Ga8P7As (space group Fmm2), neutral As-on-Ga antisite (site 4 of 4), 32-atom cell, from the pure elements
functional: DFT-PBEsol
formation energy: 2.44 eV

CsK2Br3 (space group No. 71)
functional: DFT-PBEsol
calculated band-gap energy: 4.25 eV

CrPt9Ga2 (space group P4/mmm), Ge substituting for Ga, 1 in 8
functional: DFT-PBEsol
ΔE_sub: 0.75 eV

SrNiTeO6 (11-20) (space group No. 149), 5.0 Å film
functional: DFT-r2SCAN
maximum local spin moment: 0.939 μ_B